We ran r2SCAN with HSE06 band edges on a platinum-on-titanium substitution (Pt(Ti)) in anatase TiO2 (space group I41/amd) (remark: the carriers may be the host's own; a charge may not be stable) and found that its most positive thermodynamically stable charge state is 4 e.

When the aqueous equilibrium [InCl3(H2O)3] ⇌ [InCl3(OH)(H2O)2]⁻ + H⁺ is calculated with LC-ωPBE-D3(BJ)/SMD//B3LYP-D4 with no outer waters and a literature proton hydration energy (remark: the same calculation in ωB97M-V/SMD missed its lab check; the method's mean absolute error on like measurements is 4.1 log units), the negative base-10 logarithm of the acid dissociation constant at 25 °C is 7.9.

When bis(ethylcyclopentadienyl)ruthenium adsorbed on a full inhibitor layer of 3-hexyne (bound by hexyne → C6H9* + ½ H2; 3.4 per nm²), less one molecule per cell, on pristine W(110) (1.48 nm² supercell, gas pressure 10 Pa) is calculated with transition-state theory on r2SCAN+rVV10 (remark: not checked against measurements; with estimated vibrations), the log10 of the equilibrium site occupancy (fraction of sites) by the intact molecule at 250 °C, neglecting reactions is -6.6.

When a pair of neutral He and Kr atoms in vacuum (stationary He atom bombarded by Kr at the stated lab energy, classical treatment, repulsive wall only, lowest state found) is calculated with scalar-relativistic r2SCAN (remark: this method missed its lab check on noble gases' repulsion below 80 eV), the nuclear stopping cross-section Sn(E) at E = 2194 eV is 313 eV Å², the nuclear stopping cross-section Sn(E) at E = 6581 eV is 438 eV Å², the nuclear stopping cross-section Sn(E) at E = 21936 eV is 528 eV Å² and the nuclear stopping cross-section Sn(E) at E = 65808 eV is 555 eV Å².

When an O atom (in CHCl2HfO2; bonded to C and Hf; one of 2 alike) of the adsorbed product of the step O-HfCl3* + HCOOH → O-HfCl2(O2CH)* + HCl (earlier: HfCl4 binds at O-H and loses Cl as HCl) on OH-terminated α-cristobalite SiO2(101) bearing 4.9 single Si–OH groups per square nanometer (adsorbed at a surface density of 0.61 × 10¹⁴ per cm²) is calculated with PBEsol ΔSCF on r2SCAN+rVV10 geometries (remark: its lab check passed, but had no case like this; the product may have lower forms), the EB(O 1s) (adsorbate-free surface E_vac = 0, calibrated to one experimental line) is 538.53 eV and the O 1s relative binding energy (substrate line set to zero) is 0.59 eV.

We ran RPBE-D3(0) on r2SCAN+rVV10 geometries on one H2 molecule on free-standing graphene with a six-atom hole (one ring) (dissociated and chemisorbed) (remark: one such state, which may not be the lowest) and found that its size of the largest atomic moment that opposes the main one (in its PAW sphere) is 0.52 μB and its size of the largest atomic moment (in its PAW sphere) is 0.52 μB.

When CO adsorption on isolated single-layer h-BN without a substrate (intact molecule, surface coverage 0.74 nm^-2) is calculated with r2SCAN+rVV10, the deformation energy of the substrate is 0.00 eV, the adsorbate distortion energy is 0.00 eV, the interaction term of the adsorption energy, with adsorbate and surface in their deformed geometries is -0.12 eV, the ΔEc,nl on adsorption (nonlocal dispersion term) is -0.08 eV, the ΔE_ZPE on adsorption is 0.01 eV and the highest harmonic vibrational frequency of the adsorbate is 2185 cm-1.

When the silicon-oxygen pair (Si(Ga)–O(i)) in InGaZnO4 (space group P2/m) (row arrangement of Ga and Zn, net charge +1, at the O position 1.94 Å from 1 Ga and 2.21 to 2.23 Å from 3 In) is calculated with r2SCAN, the Q_In (Bader, single atom at r = 3.1 Å from the defect centre) is 1.96 e, the mean Bader charge on 2 O atoms at 3.4 Å from the defect centre is -1.28 e, the Q_Ga (Bader, single atom at r = 3.5 Å from the defect centre) is 1.93 e, the mean Bader charge on 2 In atoms at 3.5 Å from the defect centre is 1.95 e and the mean Bader charge on 2 Zn atoms at 3.8 Å from the defect centre is 1.33 e.